Calculated properties

We ran PBEsol+D3 on silyl bromide in Cmc2₁ (pressure: 4 GPa) and found that its calculated bandgap is 3.41 eV.
We ran WC on Ag₃Ga in Pm3̄m and found that its cell volume per atom is 16.8 Å^3/atom.
When Ag2ScBO4 in I-4 (+2.4% shear strain between [100] and [001]) is calculated with r²SCAN (remark: without LO-TO splitting), the top zone-centre optical mode is 860 cm^-1.
When Ba2Rh4Ge2AsP in Amm2 is calculated with r²SCAN, the cell volume per atom is 21.3 Å^3/atom.
When MgHg₂Se₂Te in Imm2 is calculated with vdW-DF-cx, the minimum optical phonon frequency ω_min at the Γ point (imaginary modes negative) is 28.97 cm^-1.
We ran LDA on RbKLaYO₄ in P2/m and found that its effective mass of electrons is 0.64 m0.
We ran r2SCAN+rVV10 on TiRh₂Al₃ in P4/mmm ((001) in-plane biaxial strain of +0.75%) and found that its cell volume per atom is 14.2 Å^3/atom.
We ran SOGGA on Ag₁₀PtAu in Fmmm ((100) in-plane biaxial strain of +1.5%) and found that its near-Fermi-level density of states (DOS, window half-width ≈ 0.4 eV) is 0.282 states/eV per atom, its strain energy per atom is 4.654 meV/atom and its ⟨σ_∥⟩ (tension positive) is 3.087 GPa.